DFT results

## a-InGaZnO$_{4}$ (cooled at 270 K/ps) with interstitial H, 168-atom cell, configuration 6, Fermi energy at the conduction band edge, ½H$_{2}$ reference
DFT-r2SCAN results
remark: a learned potential made the glass; not checked against measurements; includes a lasting rearrangement of the glass
formation energy at the most stable site (charge -1, as a hydroxyl beside two trapped electrons): -0.11 eV